First-principles data

## 4H-SiC (P63mc), Be on C's site, 4H polytype, quasi-cubic (k) C site, charge -2
DFT-r2SCAN results
on-site force constant of Be (softest direction): 24.0 eV/Å²
on-site force constant of Be (intermediate direction): 24.7 eV/Å²
on-site force constant of Be (stiffest direction): 24.7 eV/Å²